crystal & case & theory & remark & ⁶⁹Ga isotropic HFC constant [MHz] & gallium-69 principal hyperfine value of least magnitude [MHz] & principal ⁶⁹Ga hyperfine coupling constant of intermediate magnitude [MHz] & ⁶⁹Ga hyperfine tensor eigenvalue of greatest magnitude [MHz] \\
\hline
In-Ga-Zn oxide (amorphous, 1:3:2 metal atomic ratio) & Ga atom (neighbours O at 1.85, 1.86, 1.91 and 1.94 Å; H at 1.95 Å; nearest metal In at 2.99 Å; 1.92 Å from the defect) at an O vacancy holding one H (charge 0; as H on metal; the missing O was bonded to 2 Ga and 1 Zn; nearest metals Ga at 1.9 Å, Zn at 1.9 Å, Ga at 2.5 Å, Ga at 3.2 Å and In at 3.4 Å) & LAK on r²SCAN geometries & not checked against measurements; a learned potential made the glass; the isotropic part lacks core polarization; this form is never the stable one in HSE06 & 77.2 & 73.0 & 73.0 & 85.8 \\
Ga$_2$O$_3$ in the amorphous state & Ga atom (neighbours O at 1.85, 1.88, 1.89, 1.92 and 2.22 Å; nearest metal Ga at 2.80 Å; 4.99 Å from the defect) at an O vacancy (charge +1; the missing O was bonded to 3 Ga; nearest metals Ga at 1.6 Å, Ga at 2.8 Å, Ga at 2.9 Å, Ga at 3.2 Å and Ga at 3.3 Å) & DFT-r2SCAN & not checked against measurements; a learned potential made the glass; this method's Ga and In couplings were 30 to 70% too small in two measured radicals; the isotropic part lacks core polarization; this form is never the stable one in HSE06 & 79.1 & 76.8 & 77.1 & 83.4 \\
amorphous Ga-Zn oxide (Ga:Zn = 1:2) & Ga atom (neighbours O at 1.83, 1.87 and 1.88 Å; H at 1.65 Å; nearest metal Zn at 2.83 Å; 1.65 Å from the defect) at an O vacancy holding one H (charge 0; as H on metal; the missing O was bonded to 1 Ga and 3 Zn; nearest metals Ga at 1.8 Å, Zn at 2.1 Å, Zn at 2.2 Å, Zn at 3.0 Å and Ga at 3.3 Å) & HSE06 on r²SCAN geometries & not checked against measurements; a learned potential made the glass; this method's Ga and In couplings were 30 to 70% too small in two measured radicals; the isotropic part lacks core polarization; this form is never the stable one in HSE06 & 82.6 & 78.1 & 78.3 & 91.6 \\
amorphous InGaZnO4 of low density (4.75 g/cm³) & Ga atom (neighbours O at 1.82, 1.83 and 1.88 Å; nearest metal In at 3.12 Å; 1.8 Å from the defect) with the most spin in its sphere at an O vacancy holding one H (charge 0; as H on metal; the missing O was bonded to 2 In and 1 Ga; nearest metals Ga at 1.8 Å, In at 2.2 Å, In at 2.4 Å, Ga at 3.3 Å and Zn at 3.3 Å) & LAK on r²SCAN geometries & not checked against measurements; a learned potential made the glass; it may ionize in a larger cell; the isotropic part lacks core polarization; this form is never the stable one in HSE06 & 2286 & 2227 & 2230 & 2400 \\
In-Ga-Zn oxide (amorphous, 1:1:2 metal atomic ratio) & Ga atom (neighbours O at 1.83, 1.85 and 1.86 Å; H at 1.63 Å; nearest metal Ga at 3.02 Å; 1.63 Å from the defect) at an O vacancy holding two H (charge +1; as two H on metals; the missing O was bonded to 1 Ga and 2 Zn; nearest metals Ga at 1.9 Å, Zn at 2.0 Å, Zn at 2.2 Å, Zn at 3.2 Å and Ga at 3.3 Å) & DFT-r2SCAN & a learned potential made the glass; the structure isn't a minimum in HSE06; this method's Ga and In couplings were 30 to 70% too small in two measured radicals; the isotropic part lacks core polarization; this form is never the stable one in HSE06 & 28.9 & 24.0 & 24.5 & 38.3 \\
amorphous gallium-zinc oxide (2:1 Ga:Zn) & Ga atom (neighbours O at 1.87, 1.88 and 1.88 Å; H at 1.66 Å; nearest metal Zn at 2.90 Å; 1.66 Å from the defect) at an O vacancy holding one H (charge 0; as H on metal; the missing O was bonded to 2 Ga and 1 Zn; nearest metals Ga at 1.7 Å, Ga at 2.1 Å, Zn at 2.2 Å, Ga at 3.1 Å and Ga at 3.3 Å) & DFT-r2SCAN & not checked against measurements; a learned potential made the glass; it may ionize in a larger cell; this method's Ga and In couplings were 30 to 70% too small in two measured radicals; the isotropic part lacks core polarization; this form is never the stable one in HSE06 & -49.7 & -42.7 & -52.4 & -54.0 \\
amorphous Ga-Zn oxide (Ga:Zn = 5:1) & Ga atom (neighbours O at 1.88, 1.88, 2.03 and 2.06 Å; nearest metal Ga at 2.85 Å; 2.18 Å from the defect) with the most spin in its sphere at an O vacancy holding two H (charge +1; as one H on metal and a hydroxyl; the missing O was bonded to 3 Ga; nearest metals Ga at 1.8 Å, Ga at 1.9 Å, Ga at 2.3 Å, Zn at 2.8 Å and Ga at 3.0 Å) & LAK on r²SCAN geometries & not checked against measurements; a learned potential made the glass; the isotropic part lacks core polarization; this form is never the stable one in HSE06 & 2982 & 2909 & 2914 & 3124 \\
amorphous indium-gallium oxide (1:2 In:Ga) & Ga atom (neighbours O at 1.80, 1.82, 1.91 and 2.06 Å; H at 1.94 Å; nearest metal Ga at 2.85 Å; 1.85 Å from the defect) at an O vacancy holding two H (charge +1; as H2; the missing O was bonded to 4 Ga; nearest metals Ga at 1.9 Å, Ga at 2.2 Å, Ga at 2.3 Å, Ga at 2.3 Å and Ga at 3.3 Å) & DFT-r2SCAN & not checked against measurements; a learned potential made the glass; this method's Ga and In couplings were 30 to 70% too small in two measured radicals; the isotropic part lacks core polarization; this form is never the stable one in HSE06 & 170 & 152 & 152 & 205 \\
amorphous Ga-Zn oxide (Ga:Zn = 1:1) & Ga atom (neighbours O at 1.81, 1.83, 1.86 and 1.88 Å; nearest metal Ga at 3.00 Å; 4.43 Å from the defect) at an O vacancy (charge +1; the missing O was bonded to 3 Ga; nearest metals Ga at 1.9 Å, Ga at 2.3 Å, Zn at 2.8 Å, Ga at 3.0 Å and Zn at 3.4 Å) & LAK on r²SCAN geometries & not checked against measurements; a learned potential made the glass; the isotropic part lacks core polarization; this form is never the stable one in HSE06 & 96.0 & 93.0 & 93.0 & 102 \\
In-Ga-Zn oxide (amorphous, 3:2:1 metal atomic ratio) & Ga atom (neighbours O at 1.82, 1.93, 1.95, 1.99 and 2.02 Å; nearest metal Zn at 2.82 Å; 6.59 Å from the defect) at interstitial H (charge 0; as H on metal; nearest metals Ga at 1.8 Å, In at 2.0 Å, Zn at 2.4 Å, In at 2.5 Å and Ga at 2.8 Å) & HSE06 on r²SCAN geometries & a learned potential made the glass; the structure isn't a minimum in HSE06; this method's Ga and In couplings were 30 to 70% too small in two measured radicals; the isotropic part lacks core polarization; this form is never the stable one in HSE06 & -37.3 & -36.6 & -37.3 & -37.9 \\
In-Ga-Zn oxide (amorphous, 1:3:6 metal atomic ratio) & Ga atom (neighbours O at 1.86, 1.89 and 1.90 Å; nearest metal Ga at 2.65 Å; 1.73 Å from the defect) at an O vacancy holding one H (charge 0; as H on metal; the missing O was bonded to 1 In, 2 Ga and 1 Zn; nearest metals Ga at 1.7 Å, Ga at 1.9 Å, Zn at 1.9 Å, In at 2.6 Å and Ga at 3.2 Å) & HSE06 on r²SCAN geometries & not checked against measurements; a learned potential made the glass; this method's Ga and In couplings were 30 to 70% too small in two measured radicals; the isotropic part lacks core polarization; this form is never the stable one in HSE06 & 1355 & 1303 & 1306 & 1457 \\
amorphous In-Ga-Zn oxide (In:Ga:Zn = 1:4:1) & Ga atom (neighbours O at 1.91, 1.94, 1.94, 1.94 and 2.03 Å; nearest metal Ga at 2.87 Å; 2.43 Å from the defect) at an O vacancy (charge +1; the missing O was bonded to 2 Ga; nearest metals Ga at 1.9 Å, Ga at 2.4 Å, Zn at 2.7 Å, Ga at 2.9 Å and Zn at 3.0 Å) & DFT-r2SCAN & not checked against measurements; a learned potential made the glass; this method's Ga and In couplings were 30 to 70% too small in two measured radicals; the isotropic part lacks core polarization; this form is never the stable one in HSE06 & 72.8 & 66.9 & 67.2 & 84.3 \\